{"compound": "cubic HfC", "space_group": "Fm-3m", "system": "Mo_i migration", "method": "r2SCAN", "Q_Bader(Mo), lowest-energy state [e]": 0.94, "local magnetic moment on Mo in the most stable configuration [μ_B]": 0, "defect-induced volume change upon relaxation, lowest-energy state [Å^3]": 27.8, "shortest Mo–C interatomic distance in the most stable configuration [angstrom]": 1.98, "shortest Mo–Hf interatomic distance in the most stable configuration [angstrom]": 2.47}
{"compound": "Cl-covered Si(001)-2×1", "system": "reaction BH3(g) + Cl* → BH2* + HCl(g) (exchange with a surface group; the two bonds swap partners) at a surface Ge atom next to Ge, 2.36 nm² cell", "method": "RPBE//r2SCAN+rVV10", "remark": "not checked against measurements", "energy of the separated products relative to the separated reactants [eV]": 0.35}
{"compound": "a Ga vacancy with added 2 H near the interface of pseudomorphic Al0.25Ga0.75N on GaN(0001)", "system": "4.2 Å into the Al0.25Ga0.75N from interface 1, the Ga face, (0001), of GaN against Al0.25Ga0.75N", "method": "HSE06", "remark": "one site in one model; a broken-symmetry spin state", "total spin magnetization in charge state +1 [μ_B]": 0.00, "largest atomic Hirshfeld spin population, on N, charge state +1 [μ_B]": 0.74}
{"compound": "ordered inverse spinel Zn2SnO4", "space_group": "P4122", "system": "sodium-for-zinc substitution (NaZn), on the 4a site with 6 O neighbours at a mean 2.12 Å", "method": "DD-RSH-CAM", "remark": "this method missed its lab check on levels", "zero-phonon transition energy for electron capture by the q = 0 defect [eV]": 2.93, "reorganization energy for electron capture by the q = 0 defect [eV]": 1.42, "⟨ħω⟩ (e⁻ capture, initial q = 0) [meV]": 47, "Huang–Rhys factor (lower bound) for electron capture in the 0 charge state": 30.2, "classical barrier for nonradiative electron capture in the 0 charge state [eV]": 0.40, "peak emission energy Eem for electron capture at charge 0 (if radiative) [eV]": 1.51}
{"compound": "a Si vacancy with added 2 H near the interface of SiO2 on the polar faces of 4H-SiC", "system": "0.7 Å into the 4H-SiC from interface 1, the Si face, (0001), of 4H-SiC against SiO2", "method": "r2SCAN", "remark": "one site in one model; not checked against measurements", "binding energy (positive if bound) relative to 2 separate atoms of interstitial H 7.0 Å into the 4H-SiC (Fermi level at the CBM of 4H-SiC) [eV]": 5.96}
{"compound": "β-Ga2O3(010) carrying OH groups at 5.8 per nm² terminal and 5.8 per nm² bridging", "system": "reaction O-H* + ZnEt2 → O-ZnEt* + C2H6 (first ligand exchange), 1.37 nm² cell", "method": "transition-state theory on rev-vdW-DF2//r2SCAN+rVV10", "remark": "r2SCAN+rVV10 missed its lab check on barriers", "log10 of the first-order rate constant in s⁻¹ for barrier crossing from the adsorbed state at 100 °C": 8.8, "log10 of the first-order rate constant in s⁻¹ for barrier crossing from the adsorbed state at 200 °C": 9.7, "log10 of the first-order rate constant in s⁻¹ for barrier crossing from the adsorbed state at 300 °C": 10.2, "log10 of the first-order rate constant in s⁻¹ for barrier crossing from the adsorbed state at 400 °C": 10.6}
{"compound": "clean Al(111)", "system": "ordered monolayer of the thiol C7H8S (R-SH → RS* + ½ H2, R = benzyl), 4.15 molecules per nm², 2 per cell", "method": "BEEF-vdW on rev-vdW-DF2 geometries", "remark": "not checked against measurements; a thicker slab binds a little more weakly", "grafting energy per molecule from the vapour onto the ungrafted surface (favourable when negative) [eV]": -1.31}
{"compound": "adsorbate-free Si(001)-(2×1) strained biaxially by +3.0% in the surface plane", "system": "neutral In atom on Si's site, 2.51 nm² cell", "method": "r2SCAN+rVV10", "remark": "a bare dimer is flat rather than buckled in some state; includes a rearrangement of the surface; on this stretched face a flat dimer may be lower; the reference has a trapped carrier, so it depends on that one's depth", "average indium–host bond length (indium in the second atomic layer) [angstrom]": 2.67, "mean indium–host bond length in the third atomic layer under a dimer row [angstrom]": 2.80, "mean In–host bond length in the fourth atomic layer (under a dimer row) [angstrom]": 2.80}
{"compound": "Si vacancy near the Si4O5N2/Si(001) interface", "system": "3.4 Å into the Si from interface 1", "method": "r2SCAN", "remark": "one site in one model; shallow levels aren't counted; a nearby site is lower; a lower state of another sort isn't counted; a broken-symmetry spin state", "stable charge state q for EF = EV (Si) [e]": 0.00, "stable defect charge at the n-type limit of the Si gap (EF = E_CBM) [e]": -1}
{"compound": "V_O–H pair near the Al2O3/Al0.25Ga0.75N(0001) heterointerface", "system": "0.8 Å into the amorphous Al2O3 from interface 1, the Ga face, (0001), of Al0.25Ga0.75N against Al2O3", "method": "HSE06", "remark": "one site in one model; the passivant doesn't stay bonded at the defect", "total spin magnetization in charge state +2 [μ_B]": 1, "d(H–O), shortest bond of the H atom, q = +2 [angstrom]": 0.973, "IAO charge of the H atom, charge state +2 [e]": 0.40, "largest atomic Hirshfeld spin population, on Ga, charge state +2 [μ_B]": 0.36}
{"compound": "amorphous phase of In-Ga-Zn-O with 3:2:1 cation stoichiometry", "system": "In atom (bonded to 7 O at 2.03 to 2.59 Å), defect-free, quenched sample 4", "method": "LAK on r2SCAN geometries", "remark": "such values missed their lab check, which had only other elements; a learned potential made the glass", "C_Q (e²qQ/h) of ¹¹⁵In [MHz]": -279}
{"compound": "amorphous In-Ga-Zn oxide (In:Ga:Zn = 3:1:2)", "system": "H atom (neighbours In at 1.79 Å (which has 4 O), Zn at 2.12 Å (4 O); nearest O at 2.37 and 2.58 Å) at an O vacancy with one H 2.7 Å away (charge 0; as H on metal; the missing O was bonded to 1 In, 1 Ga and 2 Zn; the metals nearest to the vacant site are Ga at 1.7 Å, In at 2.0 Å, Zn at 2.8 Å, Zn at 3.0 Å and Zn at 3.0 Å)", "method": "HSE06 on r2SCAN geometries", "remark": "a learned potential made the glass; it may ionize in a larger cell; this form is never the stable one in HSE06", "integrated s spin density within the atom's PAW sphere [electrons]": 0.025}